First-principles data

(101) surface of α-cristobalite SiO$_{2}$ with a single-silanol density of 4.9 nm⁻², Sn atom (bonded to 4 F, and to 2 O of the surface) of intact adsorbed SnF4, coverage 0.61 per nm²; r²SCAN ΔSCF on r²SCAN+rVV10 geometries (remark: not checked against measurements); ΔE$_{B}$(Sn 3d5/2) relative to Sn bound to 4 F in SnF$_{4}$(g): -2.18 eV; Sn 3d5/2 initial-state shift vs. Sn bound to 4 F in SnF$_{4}$(g): -1.03 eV; screening contribution to the Sn 3d5/2 binding energy shift with respect to Sn bound to 4 F atoms in gaseous SnF$_{4}$: -1.15 eV